{"compound": "amorphous HfO2 surface with OH at an areal density of 6.7 nm⁻²", "system": "surface Hf atom (bonded to 5 O, and to O of the adsorbate; 2.4 Å below the adsorbate-free surface's top heavy atom) beside intact adsorbed CF3COOH, coverage = 0.84/nm2", "method": "r²SCAN+rVV10", "remark": "one small patch, and a learned potential made the glass; at best metastable, as a reacted form is lower; a bond of the surface opens", "shortest Hf-O bond distance [angstrom]": 1.98, "d_max(Hf–O) [angstrom]": 2.20, "surface–adsorbate Hf–O bond length [angstrom]": 2.18}